crystal  space group  theory  energy of mixing from CuSbSeTe and CuSbSTe in the R-3m structure [meV/atom]
Cu2Sb2SeSTe2  P2/m, No. 10  rev-vdW-DF2  -0.012